Calculated properties

With r2SCAN+rVV10, we obtain for Bi-site Fe in rhombohedral Bi2Te3 [R-3m] a shortest Fe–Te separation, defect charge 0 of 2.70 Å, an iron displacement from the lattice site in the 0 charge state of 0.21 Å, a shortest Fe–Te separation, defect charge -1 of 2.79 Å and an iron displacement from the lattice site in the -1 charge state of 0.15 Å.